Computed values

crystal & case & functional & remark & result \\
\hline
bare tungsten(110) & Mo(C6H6)2 adsorbed on a full inhibitor layer of aniline (bound by aniline → C6H6N* + ½ H2; 2.7 per nm²), less one molecule per cell,, 1.48 nm² supercell & r2SCAN+rVV10 & not checked against measurements; a structure isn't fully relaxed & molecular adsorption energy (negative if bound) -1.07 eV \\
bare TiN(100) & reaction Ru(acac)2(CO)2 → Ru(acac)(CO)2* + acac* (Ru(acac)2(CO)2 = bis(acetylacetonato)dicarbonylruthenium), 1.78 nm² cell, gas at 10 Pa & transition-state theory on rev-vdW-DF2//r2SCAN+rVV10 & this method missed its lab check on sticking probabilities; from a constrained structure, not a true saddle; the adsorbed molecule has a nearly broken bond; with estimated vibrations & log10 of the rate constant of the reaction from the adsorbed state in s⁻¹ (250 °C) -21.1 \\
amorphous Si3N4 with 4.3 NH2 and 4.3 NH per nm² & reaction Ru(cymene)(chd) → Ru(cymene)* + chd (Ru(cymene)(chd) = (1,3-cyclohexadiene)(p-cymene)ruthenium), 1.16 nm² cell, gas at 10 Pa & transition-state theory on rev-vdW-DF2//r2SCAN+rVV10 & this method missed its lab check on sticking probabilities; a lower path may exist; its edge-sharing tetrahedra may be unusually reactive; one patch of a glass that a learned potential made; the slab has a lower form & log10 of the rate constant of the reaction from the adsorbed state in s⁻¹ (250 °C) -15.3 \\
amorphous Al$_2$O$_3$ with 7.2 OH/nm² & reaction [C6H6N]* + ZnEt2 → Et* + [C6H6N]ZnEt (ZnEt2 = diethylzinc) at a full inhibitor layer of aniline (bound by aniline + OH* → C6H6N* + H2O; 4.5 per nm²), 1.11 nm² supercell & optB88-vdW//r2SCAN+rVV10 & not checked against measurements; a higher saddle may lie on the way; one patch of a glass that a learned potential made; the slab has a lower form & transition-state energy (relative to the separated reactants) 2.15 eV; activation barrier (from the adsorbed state) 2.74 eV \\
hydroxylated m-ZrO$_2$($\bar{1}$11) with 4.5 bridging OH/nm² & reaction O-H* + Zr(NMe2)4 → O-Zr(NMe2)3* + HNMe2 (Zr(NMe2)4 = tetrakis(dimethylamido)zirconium) at a full inhibitor layer of aniline (bound by aniline + OH* → C6H6N* + H2O; 2.3 per nm²), 1.33 nm² surface unit cell, gas-phase pressure of 10 Pa & transition-state theory on rev-vdW-DF2//r2SCAN+rVV10 & not checked against measurements; from a constrained structure, not a true saddle; the inhibitors move aside, over an unknown barrier; the top may be a constrained point on the way into the layer; with estimated vibrations & log10 of the net rate per site in s⁻¹, ignoring competing reactions (150 °C) -4.1 \\
Ru(0001)-(1×1)-H with H in fcc sites & reaction Ru(tmm)(CO)3 → C7H5O3Ru* + H* (by C-H scission; Ru(tmm)(CO)3 = tricarbonyl(trimethylenemethane)ruthenium), 1.01 nm² surface unit cell, gas-phase pressure of 10 Pa & transition-state theory on optB88-vdW//r2SCAN+rVV10 & r2SCAN+rVV10 missed its lab check on sticking probabilities; another reaction may be faster; assumes that the H is carried off; with estimated vibrations & log10 of the net rate per site in s⁻¹, ignoring competing reactions (150 °C) -19.1; log10 of the net rate per site in s⁻¹, ignoring competing reactions (250 °C) -15.6; log10 of the net rate per site in s⁻¹, ignoring competing reactions (350 °C) -13.3; log10 of the net rate per site in s⁻¹, ignoring competing reactions (450 °C) -11.5 \\
bare rhodium(111) & reaction MoCl5 → MoCl4* + Cl* at a full inhibitor layer of (dimethylamino)trimethylsilane (bound by SiMe3(NMe2) → SiC5H14N* + ½ H2; 2.0 per nm²), less one molecule per cell,, 0.99 nm² supercell & r2SCAN+rVV10 & not checked against measurements; r2SCAN+rVV10's magnetism here may be an artefact & transition-state energy (relative to the separated reactants) -4.46 eV; activation barrier (from the adsorbed state) 0.02 eV; shift of the transition-state energy by the inhibitor (inhibited less uninhibited surface, each at its best site) 0.47 eV; reaction energy (from the separated reactants to the adsorbed products) -5.26 eV \\
amorphous HfO2 with 6.7 OH per nm² & reaction C7H8N* + H* → toluidine at a full inhibitor layer of p-toluidine (bound by toluidine + OH* → C7H8N* + H2O; 4.2 per nm²), 1.19 nm² cell & HSE06-D3(BJ)//r2SCAN+rVV10 & r2SCAN+rVV10 missed its lab check on layers' densities and losses; one patch of a glass that a learned potential made & activation barrier 0.67 eV; reaction energy (to the adsorbed products) 0.33 eV; reaction energy (to the separated products) 1.51 eV; desorption energy of the gaseous product 1.18 eV \\
Mo(110), with half a layer of O in threefold hollows (2×1) & reaction Ru(tmm)(CO)3 → C7H5O3Ru* + H* (by C-H scission, on the surface's metal atoms; Ru(tmm)(CO)3 = tricarbonyl(trimethylenemethane)ruthenium), 1.12 nm² cell & RPBE//r2SCAN+rVV10 & r2SCAN+rVV10 missed its lab check on barriers; the saddle may be that of another motion & transition-state energy (relative to the separated reactants) 1.84 eV \\
bare Cu(111) & reaction RuCpEt(CO)2 → Ru(C5H5)(CO)2* + Et* (RuCpEt(CO)2 = dicarbonyl(cyclopentadienyl)(ethyl)ruthenium), 0.88 nm² cell, gas at 10 Pa & transition-state theory on optB88-vdW//r2SCAN+rVV10 & r2SCAN+rVV10 missed its lab check on sticking probabilities; a lower path may exist; the saddle may be that of another motion & log10 of the rate constant of the reaction from the adsorbed state in s⁻¹ (250 °C) 3.9; log10 of the reverse rate constant in s⁻¹ (250 °C) 0.0; log10 of the forward rate per site in s⁻¹, ignoring the reverse reaction (250 °C) -2.1 \\
clean (001) surface of C54-type TiSi$_2$ & reaction C2H5O* + H2 → EtOH + H* at a full inhibitor layer of ethanol (bound by EtOH → C2H5O* + H*; 5.1 per nm²), 1.57 nm² supercell & rev-vdW-DF2//r2SCAN+rVV10 & r2SCAN+rVV10 missed its lab check on layers' densities and losses; other bonds change too; the reference surface relaxed to a lower form; the slab has a lower form; the surface rearranged as it relaxed & reaction energy (from the separated reactants to the adsorbed products) 0.44 eV; reaction energy (from the separated reactants to the separated products) 1.47 eV; desorption energy of the gaseous product 1.04 eV \\
Mo native oxide, modeled as a-MoO$_3$ with 4.1 OH/nm² & reaction O-[C4H12NSi]* + HfCl4 → O-HfCl3* + [C4H12NSi]Cl at a full inhibitor layer of bis(dimethylamino)dimethylsilane (bound by SiMe2(NMe2)2 + H* → SiC4H12N* + C2H7N; 2.0 per nm²), less one molecule per cell,, 1.46 nm² supercell & optB88-vdW//r2SCAN+rVV10 & not checked against measurements; a surface atom is drawn up, over an unknown barrier; one patch of a glass that a learned potential made; the reference layer relaxed to a lower form & reaction energy (from the separated reactants to the adsorbed products) -0.89 eV; reaction energy (from the separated reactants to the separated products) -0.15 eV \\